DFT results

compound; case; theory; remark; activation barrier from the separately adsorbed reactants [eV]
reaction Ru(PhEt)(chd)* + O* → Ru(PhEt)* + cyclo[CH(O)CH2CH2CHCHCH]* on Ru(0001) precovered with 5.0 O per nm²; 1.59 nm² cell, PhEt: ethylbenzene, chd: 1,3-cyclohexadiene; r²SCAN+rVV10//rev-vdW-DF2; "the same calculation in rev-vdW-DF2 missed its lab check on clean surfaces' barriers; the barrier may be too high, as the path starts above the reactants' lowest state; the path may rise further; only an estimate, as no saddle converged"; 3.06
reaction RhCp(CO)2* + O* → Rh(cyclo[CCHCHCHCH])(CO)2* + OH* on Rh(100); -; r²SCAN+rVV10//rev-vdW-DF2; "the same calculation in rev-vdW-DF2 missed its lab check; an adsorbate's ring lies on the surface, and has nearly left its metal"; 1.41
MoO2Cl2* + B* → MoO2Cl* + BCl* on Mo(321) (16.2 B/nm² precoverage); surface cell area 1.11 nm²; optB88-vdW//rev-vdW-DF2; "the same calculation in rev-vdW-DF2 missed its lab check on clean surfaces' barriers; it may split as it lands; the barrier may be far too high, as the path may not begin at the reactant's lowest pose; the surface itself rearranges; the layer rearranges into a higher form than its reference, and a lower one may exist; the search may have missed a lower arrangement of the layer"; 1.40
NH2* + O* → NH* + OH* on the Si-terminated (021) surface of ZrSi2, indexed with axes c < a < b; -; RPBE//rev-vdW-DF2; -; 0.92
the reaction SiI* + H* → HI* + Si* on Co/Si-terminated CoSi2(110); -; optB88-vdW//rev-vdW-DF2; "the same calculation in rev-vdW-DF2 missed its lab check; only an estimate, as no saddle converged"; 1.59
the reaction CH3C(O)CHCHCHCH* + O* → CH2C(O)CHCHCHCH* + OH* on Pt(111); -; optB88-vdW//rev-vdW-DF2; "the same calculation in rev-vdW-DF2 missed its lab check; the barrier may be too low, as DFT didn't follow the whole path"; 1.17
the reaction Al(CH3CH(CH2)CH3)3F* + RuF4* → Al(CH3CH(CH2)CH3)2F* + Ru(CH3CH(CH2)CH3)F4* on Al/Ru-terminated RuAl(110); -; rev-vdW-DF2; "this method missed its lab check; the barrier may be too low, as DFT didn't follow the whole path"; 0.96